Simulation summary

We ran LDA on a sheet of monoclinic MnNi₂S₆ (C2/m) (2 layers) and found that its theoretical E_gap is 0.00 eV.
We ran HSE06 on monoclinic SrMg₃ZnO₅ (Cm) and found that its theoretical E_gap is 4.21 eV.
Experimentally, bulk CoAl (Pm-3m) has a band gap of 0 eV (metallic, no gap). When cubic CoAl(001) (P2₁3) (6.8 Å film) is calculated with LDA, the theoretical E_gap is 0.00 eV.
We ran HISS on trigonal Mg₃RhAg₂(10-10) (P-3m1) (7.8 Å film) and found that its theoretical E_gap is 0.00 eV.
When CsKNa2Te2 (P-3m1) is calculated with sX-LDA, the theoretical E_gap is 2.16 eV.
We ran LDA on a (001) film of Nb (about 14 Å thick) and found that its theoretical E_gap is 0.00 eV.
When trigonal LiLuSTe(11-20) (P3m1) (6.1 Å film) is calculated with HSE06, the theoretical E_gap is 2.63 eV.
When tetragonal Ru₂Ir₃Zn(101) (P4/mmm) (13.1 Å film) is calculated with HSE06, the theoretical E_gap is 0.00 eV.